* Al2 Na5 (R-3m): PBEsol (remark: without LO-TO splitting) highest optical phonon frequency at Γ 275 cm-1
* wurtzite GaN (P6₃mc): HSE06 computed direct band gap 3.247 eV [experimental value: band gap 3.36 eV (hexagonal, 300 K)]
* Au1 Ge2 K1 (P4/mmm): optPBE-vdW (remark: without LO-TO splitting) highest optical phonon frequency at Γ 405 cm-1
* Al2 As3 Bi1 In2 (Pmm2): PBEsol frequency of the lowest Γ-point optical mode (negative values denote imaginary frequencies) 27.60 cm-1, mean κ_lat (T = 300 K) 6.501 W/m-K, κl,avg (300 K, no isotope scattering) 6.506 W/m-K